First-principles data

transition-state theory on HSE06-D3(BJ)//r2SCAN+rVV10 run on amorphous SiO2 with 4.1 OH per nm², reaction [C2H3O2]* + Mo(CO)6 → [C2H3O2]Mo(CO)5* + CO at a full inhibitor layer of acetic acid (bound by AcOH + OH* → C2H3O2* + H2O; 3.4 per nm²), 1.45 nm² cell, gas at 10 Pa (remark: not checked against measurements; from a constrained structure, not a true saddle; one patch of a glass that a learned potential made; the slab has a lower form; with estimated vibrations) finished: Arrhenius activation energy of the reaction from the adsorbed state at 250 °C = 1.48 eV, log10 of the forward rate constant from the adsorbed state (s⁻¹) at 250 °C = -1.8, log10 of the reverse rate constant in s⁻¹ at 250 °C = 6.0, base-10 logarithm of the reactive sticking coefficient, 250 °C = -12.3
transition-state theory on rev-vdW-DF2//r2SCAN+rVV10 run on bare W(110), reaction [C2H3O2]* + AlMe3 → Me* + [C2H3O2]AlMe2* (AlMe3 = trimethylaluminium) at a full inhibitor layer of acetic acid (bound by AcOH → C2H3O2* + ½ H2; 7.4 per nm²), 1.48 nm² cell, gas at 10 Pa (remark: not checked against measurements; from a constrained structure, not a true saddle; the top may be a constrained point on the way into the layer; with estimated vibrations) finished: Arrhenius activation energy of the reaction from the adsorbed state at 250 °C = 2.85 eV, log10 of the forward rate constant from the adsorbed state (s⁻¹) at 250 °C = -12.0, log10 of the reverse rate constant in s⁻¹ at 250 °C = 6.0, log10 of the site-normalised forward rate (s⁻¹) at 250 °C, reverse step neglected = -16.5